| Compound | Space group | Theory | Result |
|---|---|---|---|
| MoGa | R-3m | vdW-DF-C09 | DOS near E_F (about ±0.2 eV) 0.650 states/eV per atom; ⟨v_F⟩ 5.659 10⁵ m/s |
| Ba2AsBr | R-3m | EV93 | theoretical band gap 1.64 eV |